[Boltzmann equation in r²SCAN+U] galaxite (manganese aluminum oxide), temperature: 100: r2SCAN+U BTE mode-averaged phonon linewidth normalized by frequency at 100 K = 0.10 %
[Boltzmann equation in r²SCAN+U] NiAsO3 (P21/c), temperature: 100: r2SCAN+U BTE mode-averaged phonon linewidth normalized by frequency at 100 K = 2.01 %